First-principles data

formula & case & method & remark & core-level Hf 4f7/2 binding-energy shift (relative to the substrate's own line) [eV] \\
\hline
hydroxylated monoclinic HfO2(-111), with 2.3 terminal OH and 2.3 bridging OH per nm² & surface Hf atom (bonded to 6 O and H; 1.9 Å below the adsorbate-free surface's top heavy atom) beside intact adsorbed SiH3Cl, coverage 0.76 per nm² & PBEsol ΔSCF on r²SCAN+rVV10 geometries & its lab check passed, but had no case like this; partly dissociated, with a bond stretched by over 18%; at best metastable, as a reacted form is lower; less sure for a transition metal in a compound & 0.05 \\